Task: estimate the GGA-PBE result for Cd$_{6}$TeS$_{3}$Se$_{2}$ (#8).
Answer: calculated lowest direct band-gap energy E$_{dir}$ 0.444 eV